Relaxed structures from a DFT study of the aqueous cleavage of the Ge-Si bond of GeH3-SiH3 (a cluster model of SiGe) by OH⁻ with N(CH3)4⁺; 3 further explicit waters, its parts already together

They can include metastable forms and fragments. Learned potentials proposed many of the starting structures.

The reactants' complex (4 C, 1 Ge, 25 H, 1 N, 4 O and 1 Si atoms, singlet), relaxed in B3LYP-D4 in a continuum of water:
36
pbc="F F F"
Ge 0.66 -3.305 0.223
Si -1.647 -3.45 -0.382
O 0.636 1.198 3.123
C -0.671 0.646 -0.165
N -0.23 1.03 -1.546
C -1.011 2.225 -2.003
C 1.231 1.364 -1.527
C -0.468 -0.114 -2.484
O 2.545 0.001 1.794
O -1.15 -0.704 2.958
O 0.458 3.521 1.949
H 0.817 -2.761 1.66
H 1.431 -2.368 -0.726
H 1.32 -4.699 0.171
H -2.323 -4.484 0.445
H -1.777 -3.831 -1.813
H -2.334 -2.152 -0.173
H 0.921 1.307 4.042
H -0.497 1.495 0.504
H -0.082 -0.218 0.161
H -1.736 0.391 -0.198
H -0.676 2.494 -3.012
H -2.075 1.962 -2.011
H -0.826 3.049 -1.305
H 1.784 0.481 -1.185
H 1.538 1.641 -2.542
H 1.389 2.201 -0.836
H -1.537 -0.356 -2.475
H -0.15 0.187 -3.489
H 0.12 -0.972 -2.138
H 1.805 0.457 2.323
H 2.186 -0.87 1.57
H -0.454 0.033 3.036
H -0.686 -1.431 2.517
H 0.536 2.617 2.411
H 0.953 3.419 1.123

The products' complex (4 C, 1 Ge, 25 H, 1 N, 4 O and 1 Si atoms, singlet), relaxed in B3LYP-D4 in a continuum of water:
36
pbc="F F F"
Ge -3.005 0.748 -0.427
Si 0.039 1.514 -3.373
O -2.437 -0.752 0.329
C 2.658 -0.12 -0.589
N 2.092 0.215 0.758
C 1.77 -1.052 1.493
C 0.841 1.022 0.587
C 3.096 1.007 1.539
O -4.255 -2.581 0.77
O -0.83 -2.243 -1.088
O -1.628 -0.547 2.804
H -2.303 1.973 0.213
H -2.689 0.733 -1.945
H -4.538 0.893 -0.242
H 0.061 0.123 -2.864
H -1.032 1.655 -4.39
H -0.209 2.454 -2.255
H -2.409 -0.746 3.339
H 1.916 -0.707 -1.142
H 3.577 -0.701 -0.447
H 2.874 0.816 -1.119
H 2.692 -1.634 1.603
H 1.028 -1.611 0.912
H 1.363 -0.788 2.476
H 0.439 1.257 1.579
H 1.09 1.942 0.045
H 0.119 0.427 0.019
H 2.663 1.249 2.517
H 3.323 1.925 0.984
H 4.001 0.399 1.661
H -3.568 -1.865 0.568
H -4.501 -2.94 -0.095
H -1.438 -1.634 -0.551
H -0.2 -1.645 -1.515
H 1.35 1.827 -3.995
H -1.95 -0.612 1.844

An intermediate (4 C, 1 Ge, 25 H, 1 N, 4 O and 1 Si atoms, singlet), relaxed in B3LYP-D4 in a continuum of water:
36
pbc="F F F"
Ge 0.136 -2.747 -0.519
Si 2.35 0.284 1.657
O -0.037 -1.884 1.083
C -0.726 2.201 -3.07
N 0.025 1.733 -1.861
C -0.939 1.195 -0.847
C 0.784 2.883 -1.268
C 0.984 0.651 -2.257
O -0.187 -3.457 3.306
O -2.424 -0.683 1.62
O -2.568 -2.125 4.04
H -0.131 -4.228 -0.21
H -0.921 -2.165 -1.469
H 1.564 -2.505 -1.027
H 3.379 0.571 0.565
H 3.343 0.112 2.806
H 1.983 1.737 1.945
H 0.712 -1.207 1.245
H -1.274 1.349 -3.49
H -0.005 2.589 -3.799
H -1.423 2.991 -2.764
H -0.369 0.852 0.024
H -1.631 1.996 -0.563
H -1.484 0.357 -1.294
H 1.487 3.26 -2.02
H 0.067 3.664 -0.988
H 1.324 2.525 -0.384
H 1.69 1.062 -2.989
H 1.514 0.311 -1.36
H 0.413 -0.175 -2.696
H -0.072 -2.901 2.492
H 0.581 -3.247 3.859
H -1.544 -1.076 1.382
H -2.253 0.266 1.712
H -1.74 -2.636 3.898
H -2.61 -1.554 3.241
